Calculated properties

When a surface Al atom (bonded to 3 O, and to Cl of the adsorbate; 0.2 Å below the adsorbate-free surface's top heavy atom) beside reacted TiCl4 (split into Cl3Ti (on Al and O) and Cl (on Al)) on clean amorphous Al2O3 (coverage 0.90 per nm²) is calculated with PBEsol ΔSCF on r²SCAN+rVV10 geometries (remark: its lab check passed, but had no case like this; one small patch, and a learned potential made the glass; other products may be lower), the core-level Al 2p3/2 binding-energy shift (relative to the substrate's own line) is 0.43 eV.
When a surface Al atom (bonded to 6 Ni and 4 Al, and to O of the adsorbate; 0.1 Å above the adsorbate-free surface's top heavy atom) beside intact adsorbed NO on bare NiAl(110) (coverage 1.08 per nm²) is calculated with PBEsol ΔSCF on r²SCAN+rVV10 geometries (remark: its lab check passed, but had no case like this), the core-level Al 2p3/2 binding-energy shift (relative to the substrate's own line) is 0.60 eV.
When a surface Al atom (bonded to 6 Ru and 4 Al, and to Hf of the adsorbate; 0.1 Å above the adsorbate-free surface's top heavy atom) beside intact adsorbed HfCp(NMe2)3 on clean RuAl(110) surface (coverage 1.00 per nm²) is calculated with PBEsol ΔSCF on r²SCAN+rVV10 geometries (remark: its lab check passed, but had no case like this; partly dissociated, with a bond stretched by over 18%; at best metastable, as a reacted form is lower), the core-level Al 2p3/2 binding-energy shift (relative to the substrate's own line) is 0.46 eV.